DFT results

At the HSE06 on r2SCAN geometries level, an O atom (bonded to 1 In, 1 Ga and 3 Zn; to 1 In, 1 Ga and 2 Zn without the defect; 3.31 Å from the defect) at interstitial H (charge +1; as a hydroxyl; nearest metals Zn at 2.3 Å, Zn at 2.4 Å, Zn at 2.4 Å, In at 2.5 Å and Zn at 2.6 Å) in non-crystalline In–Ga–Zn oxide with [In]:[Ga]:[Zn] = 1:1:4 (remark: such values missed their lab check; a learned potential made the glass; includes a lasting rearrangement of the glass) shows a ¹⁷O quadrupole coupling constant (C_Q) of -2.27 MHz.